DFT results

GaP0.75Sb0.25/Al0.6875Ga0.3125As0.5625P0.4375 on GaAs(001); HSE06 + spin-orbit coupling; ΔE<sub>c</sub> (Al<sub>0.6875</sub>Ga<sub>0.3125</sub>As<sub>0.5625</sub>P<sub>0.4375</sub> relative to GaP<sub>0.75</sub>Sb<sub>0.25</sub>) -0.196 eV; ΔE<sub>v</sub> (GaP<sub>0.75</sub>Sb<sub>0.25</sub> relative to Al<sub>0.6875</sub>Ga<sub>0.3125</sub>As<sub>0.5625</sub>P<sub>0.4375</sub>) 0.615 eV; theoretical band gap E<sub>g</sub> of GaP<sub>0.75</sub>Sb<sub>0.25</sub> 1.469 eV; theoretical band gap E<sub>g</sub> of Al<sub>0.6875</sub>Ga<sub>0.3125</sub>As<sub>0.5625</sub>P<sub>0.4375</sub> 1.888 eV
AlAs<sub>0.125</sub>P<sub>0.3125</sub>Sb<sub>0.5625</sub>/AlAs<sub>0.4375</sub>P<sub>0.125</sub>Sb<sub>0.4375</sub> interface, (001) orientation, at the in-plane lattice constant of InP; HSE06 + spin-orbit coupling; ΔE<sub>c</sub> (AlAs<sub>0.4375</sub>P<sub>0.125</sub>Sb<sub>0.4375</sub> relative to AlAs<sub>0.125</sub>P<sub>0.3125</sub>Sb<sub>0.5625</sub>) 0.010 eV; ΔE<sub>v</sub> (AlAs<sub>0.125</sub>P<sub>0.3125</sub>Sb<sub>0.5625</sub> relative to AlAs<sub>0.4375</sub>P<sub>0.125</sub>Sb<sub>0.4375</sub>) 0.047 eV; theoretical band gap E<sub>g</sub> of AlAs<sub>0.125</sub>P<sub>0.3125</sub>Sb<sub>0.5625</sub> 1.425 eV; theoretical band gap E<sub>g</sub> of AlAs<sub>0.4375</sub>P<sub>0.125</sub>Sb<sub>0.4375</sub> 1.482 eV
In<sub>x</sub>Ga<sub>1−x</sub>As (x = 0.5)/indium phosphide interface, (110) orientation, at the in-plane lattice constant of InP; HSE06 + spin-orbit coupling; ΔE<sub>c</sub> (InP relative to In<sub>0.5</sub>Ga<sub>0.5</sub>As) 0.295 eV; ΔE<sub>v</sub> (In<sub>0.5</sub>Ga<sub>0.5</sub>As relative to InP) 0.446 eV; theoretical band gap E<sub>g</sub> of In<sub>0.5</sub>Ga<sub>0.5</sub>As 0.644 eV; theoretical band gap E<sub>g</sub> of InP 1.384 eV
In0.4375Al0.125Ga0.4375P/AlAs on GaAs(001); HSE06 + spin-orbit coupling; ΔE<sub>c</sub> (AlAs relative to In<sub>0.4375</sub>Al<sub>0.125</sub>Ga<sub>0.4375</sub>P) -0.170 eV; ΔE<sub>v</sub> (In<sub>0.4375</sub>Al<sub>0.125</sub>Ga<sub>0.4375</sub>P relative to AlAs) 0.012 eV; theoretical band gap E<sub>g</sub> of In<sub>0.4375</sub>Al<sub>0.125</sub>Ga<sub>0.4375</sub>P 2.129 eV; theoretical band gap E<sub>g</sub> of AlAs 1.971 eV
Al<sub>0.9375</sub>Ga<sub>0.0625</sub>As<sub>0.75</sub>Sb<sub>0.25</sub>/gallium arsenide interface, (001) orientation, at the in-plane lattice constant of GaAs; HSE06 + spin-orbit coupling; ΔE<sub>c</sub> (GaAs relative to Al<sub>0.9375</sub>Ga<sub>0.0625</sub>As<sub>0.75</sub>Sb<sub>0.25</sub>) -0.046 eV; ΔE<sub>v</sub> (Al<sub>0.9375</sub>Ga<sub>0.0625</sub>As<sub>0.75</sub>Sb<sub>0.25</sub> relative to GaAs) -0.059 eV; theoretical band gap E<sub>g</sub> of Al<sub>0.9375</sub>Ga<sub>0.0625</sub>As<sub>0.75</sub>Sb<sub>0.25</sub> 1.408 eV; theoretical band gap E<sub>g</sub> of GaAs 1.304 eV
lanthanum aluminate/YAl<sub>x</sub>Sc<sub>1−x</sub>O<sub>3</sub> (x = 0.75) interface, (001) orientation, at the in-plane lattice constant of LaAlO<sub>3</sub>; a dielectric-dependent hybrid + spin-orbit coupling (remark: this method failed a lab check: barrier for electrons); ΔE<sub>c</sub> (YAl<sub>0.75</sub>Sc<sub>0.25</sub>O<sub>3</sub> relative to LaAlO<sub>3</sub>) 1.625 eV
Ge<sub>1−x</sub>Sn<sub>x</sub> (x = 0.0625)/Si<sub>1−x</sub>Sn<sub>x</sub> (x = 0.125) interface, (001) orientation, at the in-plane lattice constant of Ge; HSE06 + spin-orbit coupling; ΔE<sub>c</sub> (Si<sub>0.875</sub>Sn<sub>0.125</sub> relative to Ge<sub>0.9375</sub>Sn<sub>0.0625</sub>) -0.444 eV; ΔE<sub>v</sub> (Ge<sub>0.9375</sub>Sn<sub>0.0625</sub> relative to Si<sub>0.875</sub>Sn<sub>0.125</sub>) 0.532 eV; theoretical band gap E<sub>g</sub> of Ge<sub>0.9375</sub>Sn<sub>0.0625</sub> 0.546 eV
potassium niobate/Ba<sub>x</sub>Pb<sub>1−x</sub>TiO<sub>3</sub> (x = 0.5) interface, (001) orientation, at the in-plane lattice constant of GdScO<sub>3</sub>; a dielectric-dependent hybrid + spin-orbit coupling (remark: this method failed a lab check: barrier for electrons); ΔE<sub>c</sub> (Ba<sub>0.5</sub>Pb<sub>0.5</sub>TiO<sub>3</sub> relative to KNbO<sub>3</sub>) 0.383 eV
BaTiO3/K0.5Ag0.5NbO3 on K0.5Ag0.5NbO3(001); a dielectric-dependent hybrid + spin-orbit coupling (remark: this method failed a lab check: barrier for electrons); ΔE<sub>c</sub> (K<sub>0.5</sub>Ag<sub>0.5</sub>NbO<sub>3</sub> relative to BaTiO<sub>3</sub>) -0.419 eV
ZnS<sub>1−x</sub>Se<sub>x</sub> (x = 0.6875)/Hg<sub>x</sub>Mg<sub>1−x</sub>S (x = 0.25) interface, (001) orientation, at the in-plane lattice constant of ZnSe; HSE06 + spin-orbit coupling; ΔE<sub>c</sub> (Hg<sub>0.25</sub>Mg<sub>0.75</sub>S relative to ZnS<sub>0.3125</sub>Se<sub>0.6875</sub>) -0.409 eV; ΔE<sub>v</sub> (ZnS<sub>0.3125</sub>Se<sub>0.6875</sub> relative to Hg<sub>0.25</sub>Mg<sub>0.75</sub>S) 0.829 eV; theoretical band gap E<sub>g</sub> of ZnS<sub>0.3125</sub>Se<sub>0.6875</sub> 2.459 eV; theoretical band gap E<sub>g</sub> of Hg<sub>0.25</sub>Mg<sub>0.75</sub>S 2.879 eV
GaAs0.125Sb0.875/Al0.1875Ga0.8125Sb on GaSb(001); HSE06 + spin-orbit coupling; ΔE<sub>c</sub> (Al<sub>0.1875</sub>Ga<sub>0.8125</sub>Sb relative to GaAs<sub>0.125</sub>Sb<sub>0.875</sub>) 0.288 eV; ΔE<sub>v</sub> (GaAs<sub>0.125</sub>Sb<sub>0.875</sub> relative to Al<sub>0.1875</sub>Ga<sub>0.8125</sub>Sb) 0.074 eV; theoretical band gap E<sub>g</sub> of GaAs<sub>0.125</sub>Sb<sub>0.875</sub> 0.438 eV; theoretical band gap E<sub>g</sub> of Al<sub>0.1875</sub>Ga<sub>0.8125</sub>Sb 0.800 eV
In<sub>0.4375</sub>Al<sub>0.5625</sub>As<sub>0.9375</sub>P<sub>0.0625</sub>/In<sub>0.25</sub>Al<sub>0.5625</sub>Ga<sub>0.1875</sub>As interface, (001) orientation, at the in-plane lattice constant of InP; HSE06 + spin-orbit coupling; ΔE<sub>c</sub> (In<sub>0.25</sub>Al<sub>0.5625</sub>Ga<sub>0.1875</sub>As relative to In<sub>0.4375</sub>Al<sub>0.5625</sub>As<sub>0.9375</sub>P<sub>0.0625</sub>) 0.002 eV; ΔE<sub>v</sub> (In<sub>0.4375</sub>Al<sub>0.5625</sub>As<sub>0.9375</sub>P<sub>0.0625</sub> relative to In<sub>0.25</sub>Al<sub>0.5625</sub>Ga<sub>0.1875</sub>As) -0.091 eV; theoretical band gap E<sub>g</sub> of In<sub>0.4375</sub>Al<sub>0.5625</sub>As<sub>0.9375</sub>P<sub>0.0625</sub> 1.575 eV; theoretical band gap E<sub>g</sub> of In<sub>0.25</sub>Al<sub>0.5625</sub>Ga<sub>0.1875</sub>As 1.487 eV